Computed values

Within TASK on r2SCAN+rVV10 geometries, a ferroelectric Pca2_1 Hf0.5Zr0.5O2(001) film sandwiched between N-terminated TiN(111) electrodes under short-circuit conditions (8 cation planes thick, ordered alloy, rock-salt TiN strained to fit the film, abrupt single-domain model, polarization counted from cubic fluorite, with 1 O removed for each outermost cation at its top interface, polarized toward the top interface) (remark: not checked against measurements; an electrode reconstructed) is found to have an out-of-plane electric field E_z inside the film (negative if antiparallel to P) of -5.5 MV/cm.
Within rev-vdW-DF2//r2SCAN+rVV10, the etch step *GaCl2 + HCl(g) → *GaCl2-Cl + H (on 1 N), where Cl is shared with Ga and Ga (HCl splitting its H-Cl bond) on GaN(0001):Cl (3 Cl per 4 top Ga) (1.05 nm² cell) (remark: not checked against measurements; the polar slab has an unscreened field) is found to have a binding energy of the reactant on the surface before reaction (negative if bound) of -0.17 eV and a product energy with respect to the separated reactants of 0.97 eV.
an unbroken Si–O bond near the interface of HfO2/SiO2 on (110) silicon (1.0 Å into the amorphous SiO2 from interface 1, the upper (110) face of Si against SiO2, total charge 0, reaction: among the atoms of Si-O + H2, a step that breaks H-H and forms O-H and Si-H) was studied in RPBE + transition-state theory with a kT/h prefactor (remark: one path at one site in one model; a more direct path may be much lower; may include a change elsewhere in the stack; the reactants have a lower arrangement; not checked against measurements), where its decadic logarithm of the forward rate constant in 1/s, corrected for zero-point energy, at 125 °C equals -1.4 and its decadic logarithm of the forward rate constant in 1/s, corrected for zero-point energy, at 400 °C equals 4.7.
Within HSE06 on r2SCAN geometries, a Ga atom (bonded to 5 O; 2.42 Å from the defect) at interstitial H (charge +1; as a hydroxyl; nearest metals Ga at 2.4 Å, Zn at 2.5 Å, In at 2.6 Å, In at 2.8 Å and Zn at 3.4 Å) in amorphous oxide with a metal composition of In:Ga:Zn = 1:4:1 (remark: such values missed their lab check; a learned potential made the glass) is found to have a ⁷¹Ga quadrupole coupling C_Q (eQV_zz/h) of 18.4 MHz.
Within r2SCAN on HSE06 geometries, the complex formed by vanadium substituting for silicon and interstitial fluorine in 4H-SiC (4H polytype, charge -2, spin 1, on the hexagonal site of Si, about Cs symmetry, nucleus: C with 3 Si at 1.81 to 1.88 Å and 1 V at 2.08 Å, 2.08 Å from the atom with the most spin, mean of 3 alike) (remark: in a test radical the isotropic part was over 25% off the all-electron value) is found to have a carbon-13 contact hyperfine coupling of -10.6 MHz and an anisotropic ¹³C HFC A_aniso (A∥ = A_iso + 2A_aniso) of -0.24 MHz.
Within ωB97M-V with measured sublimation enthalpies and rev-vdW-DF2's formation energy of the solid, the reaction CoCp(CO)2(g) + 2 SiH3CH3(g) → CoSi2(s) + CpH(g) + 2 CO(g) + 3/2 H2(g) + 2 CH4(g) (remark: this method missed its lab check) is found to have a reaction enthalpy at 298 K of -2.19 eV.
A free-standing (100) slab, 0.49 nm thick, of PtAl2 (space group Fm-3m, #225) (3 atomic layers, both faces Al-terminated, 300 K, current along [001]) was studied in DFT-r2SCAN (remark: not checked against measurements), where its Sharvin conductance per unit width with E_F shifted by -0.2 eV equals 4.65 G₀/nm, its Sharvin conductance per unit width with E_F shifted by -0.1 eV equals 4.66 G₀/nm, its Sharvin conductance per unit width with E_F shifted by +0.1 eV equals 4.47 G₀/nm and its Sharvin conductance per unit width with E_F shifted by +0.2 eV equals 4.32 G₀/nm.
Within RPBE, vacancy-mediated diffusion of substitutional Ge paired with a vacancy on the Al sublattice along the Σ3 (112)[1-10] symmetric tilt boundary of CsCl-type IrAl (remark: not checked against measurements) is found to have a defect segregation energy, E_seg, from the IrAl bulk to the boundary (negative for attraction) of -0.26 eV.
Within DFT-HSE06, diffusion of the O self-interstitial along the (111) twin boundary in monoclinic HfO2 (charge -2) (remark: the same calculation in r2SCAN missed its lab check; no finite-size charge correction; the two grains differ in potential) is found to have a [1-10] migration barrier of 1.80 eV, a migration activation energy in-plane, at right angles to [1-10] of 1.93 eV and an excess migration barrier over bulk for the easiest direction of 1.56 eV.
the reaction NiCp2(g) + H2(g) → Ni(s) + 2 CpH(g) was studied in ωB97M-V with measured sublimation enthalpies (remark: this method missed its lab check), where its reaction enthalpy at 298 K equals -0.78 eV.
N_O with added H near the a-SiO2/a-InGaZnO4 interface (3.0 Å into the amorphous InGaZnO4 from interface 1) was studied in HISS (remark: one site in one model; includes a wider rearrangement of the stack; the passivant doesn't stay bonded at the defect; not checked against measurements), where its binding energy E_b referenced to an isolated H atom, positive for a bound state, with the defect charge unchanged at +2 equals 4.19 eV.
gaseous SiCpF (name: (cyclopentadienyl)fluorosilicon) was studied in binary-encounter-Bethe (BEB) theory on G0W0 levels//ωB97X-D3(BJ) (remark: not checked against measurements), where its electron-impact total ionization cross section (TICS) at 70 eV equals 16.0 Å², its electron-impact total ionization cross section (TICS) at 100 eV equals 15.6 Å², its electron-impact total ionization cross section (TICS) at 200 eV equals 12.4 Å², its electron-impact total ionization cross section (TICS) at 500 eV equals 7.31 Å² and its electron-impact total ionization cross section (TICS) at 1000 eV equals 4.44 Å².
a NH2 adlayer on the Al/Cu-terminated (001) surface of η2-CuAl (axis setting b < c < a) (1.23 nm² cell) was studied in r2SCAN+rVV10//rev-vdW-DF2 (remark: not checked against measurements; the surface itself rearranges), where its adlayer formation energy per adsorbate at 4.1/nm², with gaseous NH3 and H2 as reference states equals -1.00 eV, its adlayer formation energy per adsorbate at 5.7/nm², with gaseous NH3 and H2 as reference states equals -0.95 eV and its adlayer formation energy per adsorbate at 8.1/nm², with gaseous NH3 and H2 as reference states equals -0.84 eV.
Within DFT-r2SCAN, an O atom (bonded to 2 In and 1 Ga; 2.60 Å from the defect) at interstitial H (charge -1; as H on metal; nearest metals In at 1.8 Å, In at 2.1 Å, In at 3.1 Å, Ga at 3.3 Å and Ga at 3.3 Å) in amorphous In-Ga mixed oxide with a molar In-to-Ga ratio of 1:1 (remark: such values missed their lab check; a learned potential made the glass; usually not the lowest form at this charge; includes a lasting rearrangement of the glass) is found to have an oxygen-17 quadrupolar coupling C_Q of 4.98 MHz and an electric field gradient asymmetry parameter of 0.44.
Within BEEF-vdW on rev-vdW-DF2 geometries, an ordered monolayer of the thiol C12H23F3S (R-SH → RS* + H*, R = 12,12,12-trifluorododecyl, H* on a surface anion) on bare rutile TiO2(110) (3.92 molecules per nm², 3 per cell) (remark: not checked against measurements; sensitive to the slab's thickness; not every molecule is bonded to the surface; protons moved, so the layer isn't quite the equation's product) is found to have a reaction energy per molecule relative to the uncoated surface and gas-phase molecules (negative = favorable) of -1.16 eV.
a shorted capacitor of tetragonal (P4mm) BaTiO3 (001) between Pt(001) electrodes (17 cation planes thick, ending in TiO2, fcc Pt strained to fit the film, abrupt single-domain model, with Hf in place of all the outermost cations at its top interface, polarized toward the top interface, reached by spontaneous reversal from the opposite polarity, planes counted from the interface that the polarization points away from) was studied in r2SCAN+rVV10 (remark: not checked against measurements), where its average cation Bader charge in cation layer 1 equals 2.19 e, its average cation Bader charge in cation layer 2 equals 1.57 e, its average cation Bader charge in cation layer 3 equals 2.28 e, its average cation Bader charge in cation layer 4 equals 1.56 e, its average cation Bader charge in cation layer 5 equals 2.29 e and its average cation Bader charge in cation layer 6 equals 1.56 e.